Calculated properties

When CaPbSn2TeS3 (space group C2/m) is calculated with MACE-MPA-0 (machine-learned potential) (remark: doubtful: the cell and its end members may not have kept one structure), the energy of mixing from CaPbSn2Te4 and CaPbSn2S4 in the Imma structure is 68.21 meV/atom.